## Nb3Te2 [I4/mmm, tetragonal]
DFT (LDA) results
shear modulus: 32 GPa
Young's modulus: 82 GPa

## La12Ni6Au [Im-3, cubic]
DFT-r2SCAN results
shear modulus: 12 GPa
Young's modulus: 34 GPa

## DyCuSn [P6_3mc, hexagonal]
DFT-r2SCAN results
shear modulus: 59 GPa
Young's modulus: 144 GPa

## Ti4Nb3Mo2 [P-1, triclinic]
DFT-PBEsol results
shear modulus: 44 GPa
Young's modulus: 122 GPa

## ScCuIn2 [Cmcm, orthorhombic]
DFT-r2SCAN results
shear modulus: 41 GPa
Young's modulus: 107 GPa

## InWO4 [P-1, triclinic]
DFT-r2SCAN results
shear modulus: 77 GPa
Young's modulus: 204 GPa

## V6FeSi [Pm-3, cubic]
DFT-r2SCAN results
shear modulus: 102 GPa
Young's modulus: 260 GPa

## rocksalt ZrN [Fm-3m, cubic]
DFT-r2SCAN results
shear modulus: 158 GPa
Young's modulus: 396 GPa
measured: shear modulus 160 GPa, Young's modulus 495 GPa (fcc)

## Sc3Ga [P6_3/mmc, hexagonal]
DFT-r2SCAN results
shear modulus: 42 GPa
Young's modulus: 105 GPa

## W18Se35S [P3m1, trigonal]
r2SCAN+rVV10 results
shear modulus: 38 GPa
Young's modulus: 92 GPa

## MgRuGe [Pnma]
r2SCAN+rVV10 results
shear modulus: 54 GPa
Young's modulus: 143 GPa

## La2ZnO4 [Cmce]
r2SCAN+rVV10 results
shear modulus: 65 GPa
Young's modulus: 169 GPa

## PrZnAl [C2/m, monoclinic]
DFT-r2SCAN results
shear modulus: 44 GPa
Young's modulus: 106 GPa

## double perovskite Sr2MgUO6
r2SCAN+rVV10 results
shear modulus: 59 GPa
Young's modulus: 152 GPa

## γ-brass Ag5Zn8
DFT-PBEsol results
shear modulus: 57 GPa
Young's modulus: 146 GPa

## La2YO3 [P-3m1, trigonal]
r2SCAN+rVV10 results
shear modulus: 74 GPa
Young's modulus: 189 GPa

## InSn3Te4 [P4/mmm, tetragonal]
r2SCAN+rVV10 results
shear modulus: 25 GPa
Young's modulus: 64 GPa

## Ti6VO12 [R-3, rhombohedral]
DFT-r2SCAN results
shear modulus: 50 GPa
Young's modulus: 139 GPa

## ScZr3 [P6_3/mmc, hexagonal]
DFT (LDA) results
shear modulus: 44 GPa
Young's modulus: 115 GPa

## Ag2CdGaSe4 [Pmn2_1, orthorhombic]
r2SCAN+rVV10 results
shear modulus: 10 GPa
Young's modulus: 28 GPa

## ordered Mg0.25Cd0.75S [P-43m, cubic]
DFT-r2SCAN results
shear modulus: 18 GPa
Young's modulus: 49 GPa

## Tb2NiGa [Amm2, orthorhombic]
DFT-r2SCAN results
shear modulus: 21 GPa
Young's modulus: 56 GPa

## LiSbBr4 [P2/m, monoclinic]
r2SCAN+rVV10 results
shear modulus: 9 GPa
Young's modulus: 22 GPa

## TiPd5Si [P4/mmm, tetragonal]
r2SCAN+rVV10 results
shear modulus: 80 GPa
Young's modulus: 212 GPa